Calculations on an ordered alloy with Sn on 1 of 2 Ge sites in Ge in Fd-3m (neutral GeSn cell of symmetry F-43m) with DFT (r2SCAN) (remark: good to about 1 Å³) yield a (V_alloy − V_host) per Sn atom of 11.8 Å³.